MgZr2Sn (P4/mmm) was studied in r2SCAN meta-GGA, where its product of resistivity and electron mean free path along the least favourable axis equals 13.1 ×10⁻¹⁶ Ω m².

Within r2SCAN meta-GGA, Ca₃AgIn₃ intermetallic (C2/m, No. 12) is found to have a product of resistivity and electron mean free path along the least favourable axis of 53.8 ×10⁻¹⁶ Ω m².

TiTa₂Mn₃ intermetallic (P4/mmm, No. 123) was studied in r2SCAN meta-GGA, where its product of resistivity and electron mean free path along the least favourable axis equals 12.5 ×10⁻¹⁶ Ω m² and its transport spin polarization P_t equals -16 %.

SrPt5Ga3 (Cmcm) was studied in r2SCAN meta-GGA, where its product of resistivity and electron mean free path along the least favourable axis equals 29.5 ×10⁻¹⁶ Ω m².

lanthanum rhodium carbide (La₆Rh₂C) (P2₁/c, No. 14) was studied in r2SCAN meta-GGA, where its product of resistivity and electron mean free path along the least favourable axis equals 33.8 ×10⁻¹⁶ Ω m².

Within r2SCAN meta-GGA, SrIrIn intermetallic (C2/m, No. 12) is found to have a product of resistivity and electron mean free path along the least favourable axis of 37.8 ×10⁻¹⁶ Ω m².

Within r2SCAN meta-GGA, MnAu6Ga2 (C2/c) is found to have a product of resistivity and electron mean free path along the least favourable axis of 20.8 ×10⁻¹⁶ Ω m² and a transport spin polarization P_t of 26 %.

Y₄NiAg₃ intermetallic (P4/mmm, No. 123) was studied in r2SCAN meta-GGA, where its product of resistivity and electron mean free path along the least favourable axis equals 12.8 ×10⁻¹⁶ Ω m².

Within r2SCAN meta-GGA, Ba₃Ca₄ intermetallic (I4/mmm, No. 139) is found to have a product of resistivity and electron mean free path along the least favourable axis of 59.6 ×10⁻¹⁶ Ω m².

ScCuIn₂ intermetallic (I4/mmm, No. 139) was studied in r2SCAN meta-GGA, where its product of resistivity and electron mean free path along the least favourable axis equals 32.3 ×10⁻¹⁶ Ω m².

Within r2SCAN meta-GGA, NbPd6Au (P4/mmm) is found to have a product of resistivity and electron mean free path along the least favourable axis of 22.9 ×10⁻¹⁶ Ω m².

Within r2SCAN meta-GGA, Hf₃Mo₂Ag intermetallic (P4/mmm, No. 123) is found to have a product of resistivity and electron mean free path along the least favourable axis of 16.9 ×10⁻¹⁶ Ω m².

Pd₅CuIn₂ intermetallic (Pbam, No. 55) was studied in r2SCAN meta-GGA, where its product of resistivity and electron mean free path along the least favourable axis equals 18.3 ×10⁻¹⁶ Ω m².

Mn3Pt4Zn (Pmmm) was studied in r2SCAN meta-GGA, where its product of resistivity and electron mean free path along the least favourable axis equals 36.2 ×10⁻¹⁶ Ω m² and its transport spin polarization P_t equals -2 %.

Within r²SCAN+U, TlCoTc2O8 (C2/m) is found to have a product of resistivity and electron mean free path along the least favourable axis of 212 ×10⁻¹⁶ Ω m² and a transport spin polarization P_t of -100 %.

Within r2SCAN meta-GGA, Ti4Ni15Al (P4/mmm) is found to have a product of resistivity and electron mean free path along the least favourable axis of 74.9 ×10⁻¹⁶ Ω m² and a transport spin polarization P_t of 11 %.

Within r2SCAN meta-GGA, YPd2In (P63/mmc) is found to have a product of resistivity and electron mean free path along the least favourable axis of 17.5 ×10⁻¹⁶ Ω m².

Ba₂Ga₃Sn intermetallic (Pmm2, No. 25) was studied in r2SCAN meta-GGA, where its product of resistivity and electron mean free path along the least favourable axis equals 38.3 ×10⁻¹⁶ Ω m².

Within r2SCAN meta-GGA, NaPd2PtSi2 (Imm2) is found to have a product of resistivity and electron mean free path along the least favourable axis of 28.9 ×10⁻¹⁶ Ω m².

CaPtBi2 (P4/nmm) was studied in r²SCAN+rVV10, where its product of resistivity and electron mean free path along the least favourable axis equals 51.9 ×10⁻¹⁶ Ω m².

Mg₄BiSbN (Cmcm, No. 63) was studied in r2SCAN meta-GGA, where its product of resistivity and electron mean free path along the least favourable axis equals 31.6 ×10⁻¹⁶ Ω m².

Ba₅Au₂Ga intermetallic (I4/mcm, No. 140) was studied in r2SCAN meta-GGA, where its product of resistivity and electron mean free path along the least favourable axis equals 58.2 ×10⁻¹⁶ Ω m² and its transport spin polarization P_t equals -10 %.

Cu₂SBr₂ (C2/m, No. 12) was studied in r2SCAN meta-GGA, where its product of resistivity and electron mean free path along the least favourable axis equals 91.4 ×10⁻¹⁶ Ω m².

Cu₂Au₄Ga intermetallic (I4/mmm, No. 139) was studied in r2SCAN meta-GGA, where its product of resistivity and electron mean free path along the least favourable axis equals 12.0 ×10⁻¹⁶ Ω m².